DFT results

Q: What does EV93 give for a (001) slab of FePTe (space group P2₁/c, monoclinic) (11.0 Å thin film)?
A: The work function Φ is 4.26 eV.

Q: What does r²SCAN+SOC give for Se on the P site (next to 2 Al and 2 In) in In₄Al₂N₃P₃ (space group Cm, monoclinic) (1 of 9 replaced) (remark: doubtful: it includes the strain energy of another functional's geometry)?
A: The substitution energy E_sub is -0.73 eV.

Q: What does HSEsol give for the (101) surface of Pb2SSe (space group I41/amd) (10.7 Å film)?
A: The ionisation energy is 4.87 eV.

Q: What does DFT (LDA) give for a (101̄1) surface slab of PtAg (~9 Å slab cut parallel to the {20-21} planes of the hexagonal parent structure)?
A: The work function Φ is 4.89 eV.

Task: estimate the DFT-PBEsol result for Mg on the Zn site in BaZnIn₃ (space group I4mm, tetragonal) (1 of 5 replaced).
Answer: average DOS within approximately ±0.4 eV of the Fermi level 0.372 states/eV per atom

Task: estimate the DFT-r2SCAN result for Zn on the Pt site in CrPt₂Au (space group P4/mmm, tetragonal) (1 of 16 replaced).
Answer: average DOS within approximately ±0.4 eV of the Fermi level 0.691 states/eV per atom, electron spin polarization in an energy window around E_F 65.71 %, net spin magnetisation per cell 27.82 μB and largest atomic spin magnetic moment 3.476 μB

Q: What does DFT-HSE06 give for a (112̄0) slab of RbZnP (space group P6̄m2, hexagonal) (10.1 Å thin film)?
A: The calculated direct band gap is 1.807 eV.

Task: estimate the DFT-r2SCAN result for Se substituting for Te (4-fold site) in Pt4AgTe8 (space group I-4m2) (1 in 16).
Answer: average DOS within approximately ±0.4 eV of the Fermi level 0.390 states/eV per atom